According to HSE06@PBE, a two-dimensional (2D) nanosheet of rhombohedral BN (3 layers thick) (remark: doubtful) has an EA of 1.1 eV. In experiments on BN (cubic, F-43m), the electron affinity is -0.3 eV.
According to r²SCAN, a (100) slab of T′-CuLa2O4 (d_slab = 7.9 Å) (remark: doubtful: it includes the strain energy of another functional's geometry) has a surface energy per unit area of 1.1 J/m².
According to revPBE, a (10-10) slab of ordered AlIn0.5Ga0.5O3 (P-3m1) (d_slab = 5.4 Å) has an E_vac − E_VBM of 6.1 eV.
According to EAM (force field), Ta2WMo2 (Fmmm) has a V/N of 16 Å³ per atom.